First-principles data

Q: What does r2SCAN meta-GGA give for NbC (P63mc) (P = 10 GPa) (remark: doubtful: it includes the strain energy of another functional's geometry)?
A: The enthalpy relative to the zinc-blende phase is -77.72 meV per atom.